DFT results

TlInTiF6 (Cm), (010) surface, 9.1 Å film / DFT-PBEsol / electron affinity: 3.99 eV
Sc3ZnAl3Ge2 (P31m) / DFT-r2SCAN / density of states within about 0.4 eV of the Fermi level: 0.428 states/eV per atom
zinc aluminate spinel, Cr_Al defect, 1 in 8 / r2SCANh / calculated widest gap near the Fermi level: 4.868 eV / calculated gap between filled and empty levels: 4.868 eV / net spin moment of the cell: 3 μB / largest spin moment on one atom: 2.595 μB
LiAuP2 (C2/m, no. 12), Zn_Au defect, 1 in 12 / DFT-HSE06 (remark: doubtful: it includes the strain energy of another functional's geometry) / substitution energy: 0.87 eV